DFT results

## SiO2/Si(001) stack (structure 3), Si atom (bonded to 1 O at 1.66 Å and 3 Si at 2.36 to 2.41 Å; 0.8 Å into the Si from the interface) in a stack
PBEsol ΔSCF on HSE06 geometries results
remark: atoms' shifts narrowly missed their lab check; one small model of the interface; the frozen core made Si's shifts 12% too large in test molecules
Si 2p core-electron binding energy shift (ΔCEBE), with the average inside the silicon set to zero: 0.89 eV
Si 2p binding energy shift without final-state screening, measured from the average line inside the silicon: 0.60 eV
Si 2p final-state shift vs. the mean BE inside the Si layer: 0.29 eV